Calculated properties

Formula, Case, Method, Remark, ΔEsw (switching barrier) [meV per formula unit]
ZrO2 (polar orthorhombic Pca2₁) doped with Mn on 6.25% of the cation sublattice and charge-balanced by vacancies on 3.12% of O sites, "0 GPa, one Zr30Mn2O62 quasirandom supercell, spatially uniform +P to −P switching, cross-plane oxygen motion through Pbcm", HSE06 on r2SCAN+rVV10 geometries, not checked against measurements, 150.0